Simulation summary

According to DFT (r2SCAN), Y₄RhAl (F-43m, No. 216) has a states at the Fermi level per eV per atom of its element (Y 4d) of 0.66, a states at the Fermi level per eV per atom of its element (Rh 4d) of 0.18 and a states at the Fermi level per eV per atom of its element (Al 3p) of 0.30. At the DFT (r2SCAN) level, Ca4Pt2AgAu (R-3m) shows a resistivity times mean free path along worst axis of 13.3 ×10⁻¹⁶ Ω m².